Calculated properties

| formula | space group | system | method | remark | result |
|---|---|---|---|---|---|
| ScGaSi2O7 | C2 | - | AM05 | - | hole effective mass (harmonic mean over directions) 2.081 m₀ |
| Mg3ZnS3Te | Pmm2 | - | r2SCAN meta-GGA | - | hole effective mass (harmonic mean over directions) 0.616 m₀ |
| K5RbBr6 | Cm | - | DFT-LDA | doubtful | hole effective mass (harmonic mean over directions) 1.221 m₀ |
| Zr6N6TeS2 | P-31m | - | HISS | - | hole effective mass (harmonic mean over directions) 0.497 m₀; excess enthalpy over a mechanical mixture of P-3m1 Zr2N2Te and P-3m1 Zr2N2S 43.53 meV atom⁻¹ |
| La2YLuO4Te2 | Amm2 | - | r2SCAN+rVV10 | - | hole effective mass (harmonic mean over directions) 0.499 m₀; excess enthalpy over a mechanical mixture of I4mm LaYO2Te and I4mm LaLuO2Te -0.072 meV atom⁻¹ |
| Ba3In2O4S2 | I4/mmm | - | DFT (PBEsol) | - | hole effective mass (harmonic mean over directions) 0.434 m₀; G_VRH 33.60 GPa; VRH-averaged elastic modulus E 87.66 GPa; elastic stiffness constant C11 129.6 GPa; elastic stiffness constant C12 98.96 GPa |
| Ga3Al2B3P8 | P222 | - | DFT (PBEsol) | - | hole effective mass (harmonic mean over directions) 0.270 m₀ |
| ordered BaPdSe0.5S1.5 | Pm | - | r2SCAN meta-GGA | doubtful | hole effective mass (harmonic mean over directions) 1.288 m₀ |
| Li2TaO3 | C2/m | - | DFT (PBEsol) | doubtful: the gap is so narrow that the bands may be inverted | hole effective mass (harmonic mean over directions) 1.450 m₀ |
| Sn3S5Se | P31m | 2D sheet, 1-layer | r2SCAN+D3(BJ) | - | hole effective mass (harmonic mean over directions) 0.484 m₀ |
| TiSnS3Se | Pm | - | mTASK | - | hole effective mass (harmonic mean over directions) 0.456 m₀ |
| ordered In0.4Al0.6As | Cm | - | r2SCAN meta-GGA | - | hole effective mass (harmonic mean over directions) 0.210 m₀ |
| InTiF5 | Imm2 | - | r2SCAN meta-GGA | doubtful | hole effective mass (harmonic mean over directions) 0.888 m₀ |
| Na2CaBr4 | C2/m | - | DFT (PBEsol) | doubtful | hole effective mass (harmonic mean over directions) 2.678 m₀; longitudinal sound velocity vl (polycrystalline) 2.860 km/s; aggregate shear-wave velocity VS 1.440 km/s; θD from elastic constants 155.1 K |
| Zn3Sb2O6 | P21/c | - | HSE06 hybrid DFT | doubtful | hole effective mass (harmonic mean over directions) 2.361 m₀ |
| ordered Ga0.2Al0.8N | I-4 | - | r2SCAN meta-GGA | doubtful | hole effective mass (harmonic mean over directions) 0.645 m₀ |